We ran r²SCAN+SOC on ordered Mg0.5Cd0.5ZnZr (Imma, No. 74) and found that its formation energy per atom is -0.14 eV atom⁻¹. We ran HSE06 on MgPtPd2 (P4/mmm) and found that its formation energy per atom is -0.62 eV atom⁻¹. When NbCo2Cu (Fm-3m, No. 225) is calculated with LAK (remark: doubtful: a missing or small moment may come from starting with too little spin, or none), the formation energy per atom is 0.19 eV atom⁻¹. We ran r²SCAN on LiLaSe2 (R-3m, No. 166) and found that its formation energy per atom is -1.99 eV atom⁻¹.